First-principles data

According to DFT (r2SCAN), Ru2La2Ge2B (space group C2/m, #12) has a number of electrons in occupied 4s states per Ge atom of 1.4, a germanium 4s band centre (filled states only, Fermi level at zero) of -8.83 eV, a number of electrons in occupied 4p states per Ge atom of 2.7, a germanium 4p band centre (filled states only, Fermi level at zero) of -2.85 eV, a number of electrons in occupied 2p states per B atom of 2.2 and a boron 2p band centre (filled states only, Fermi level at zero) of -2.87 eV.
At the r²SCAN shifted to the HSE06 gap level, BeLiCsH4 (space group P2_1/m, #11) shows a direct absorption onset at α = 1 μm⁻¹ of 5.55 eV, a computed onset energy in excess of the band gap Eg of 0.31 eV, a direct absorption onset at α = 10 μm⁻¹ of 5.89 eV, an absorption coefficient at 589 nm from direct transitions of 0.00 per μm and an ideal solar cell efficiency for a 0.5 μm thick absorber with direct absorption only of 0.0 %.
At the DFT (r2SCAN) level, In11Ir6La5 (space group Cmmm, #65) shows a mean atoms-in-molecules (AIM) charge on La of 1.49 e, a mean atoms-in-molecules (AIM) charge on Ir of -1.38 e and a mean atoms-in-molecules (AIM) charge on In of 0.07 e.
At the DFT (r2SCAN) level, SnPd6Ba2B (space group R-3m, #166) shows a L* of 78, an a* of -3, a b* coordinate in CIELAB colour space of 10 and a chroma (C*ab) of 10.